Simulation summary

Pb$_2$ZrNbO$_6$ (space group Fm$\bar{3}$m); MACE-MPA-0 (machine-learned potential); energy of formation -2.3 eV per atom
Pb3SO6 (space group P21/m); MACE-MPA-0 (machine-learned potential) (remark: doubtful: it includes the strain energy of another functional's geometry); energy of formation -1.5 eV per atom [experiment: formation enthalpy -334.4 kcal/mol (298 K)]
Fe$_2$Ni$_3$ (space group Immm); DFT-LDA (remark: doubtful: it includes the strain energy of another functional's geometry); energy of formation 0.0 eV per atom
In$_5$AlAsNSb$_4$ (space group Pm); r2SCAN+D3(BJ) (remark: doubtful: it includes the strain energy of another functional's geometry); energy of formation -0.1 eV per atom
In$_4$GaAlAs$_6$ (space group Cm); DFT (PBE); energy of formation -0.3 eV per atom
MnFeGe$_4$ (space group I422); DFT (PBE); energy of formation -0.1 eV per atom
ordered Sn$_{0.25}$Ge$_{0.75}$Te (space group R3m); DFT (PBEsol); energy of formation -0.1 eV per atom
ordered Ta$_3$Sn$_{0.25}$Ge$_{0.25}$Si$_{0.5}$ (space group Fm$\bar{3}$); PET-OMAD-S (machine-learned potential); energy of formation -0.2 eV per atom
Sb$_2$STe$_2$ (space group P2$_1$/m); DFT (PBE); energy of formation -0.1 eV per atom
bismuth(III) telluride (space group R$\bar{3}$m), ultrathin sheet, 1 monolayer; DFT-LDA (remark: doubtful: it includes the strain energy of another functional's geometry); energy of formation -0.1 eV per atom
HfVPt$_5$NiSi$_8$ (space group Pm); DFT-LDA (remark: doubtful: it includes the strain energy of another functional's geometry); energy of formation -0.6 eV per atom
AgCuS (space group Cmcm); vdW-DF-C09 (remark: doubtful: it includes the strain energy of another functional's geometry); energy of formation -0.1 eV per atom
ZrSn$_3$Se$_8$ (space group P$\bar{3}$m1); LAK (remark: doubtful: it includes the strain energy of another functional's geometry); energy of formation -0.6 eV per atom
Cu2In2SSe3 (space group C2); DFT-LDA; energy of formation -0.5 eV per atom
ordered Hf$_{1.5}$Ti$_{1.5}$CrN$_4$ (space group Immm); DFT (PBEsol); energy of formation -1.6 eV per atom
NbSnS3Se (space group Cm), sheet, 1 layer; optB88-vdW (remark: doubtful: it includes the strain energy of another functional's geometry); energy of formation -0.7 eV per atom
Ir$_3$Pd$_2$Ni$_3$Si$_4$ (space group Pm); optB86b-vdW (remark: doubtful: it includes the strain energy of another functional's geometry); energy of formation -0.5 eV per atom
ordered Sn$_{0.75}$Ge$_{0.25}$Te (space group R3m); PET-OMat-S (machine-learned potential); energy of formation -0.2 eV per atom
ordered SrHf$_{0.5}$Ti$_{0.5}$O$_3$ (space group I4/m); r2SCAN meta-GGA; energy of formation -3.6 eV per atom
Al4SiO8 (space group C2/m); RPBE (remark: doubtful: it includes the strain energy of another functional's geometry); energy of formation -2.7 eV per atom
PtNi$_5$ (space group Pmmm); PET-OMat-S (machine-learned potential); energy of formation 0.0 eV per atom
rock-salt HfN (space group Fm-3m); rVV10 (remark: doubtful: it includes the strain energy of another functional's geometry); energy of formation -1.7 eV per atom [experiment: formation enthalpy -369.3 kJ/mol (298 K)]
AlGa3O6 (space group Pm); DFT (PBEsol); energy of formation -2.1 eV per atom
SrCu$_2$O$_3$ (space group Cmmm); SevenNet-0 (machine-learned potential); energy of formation -1.4 eV per atom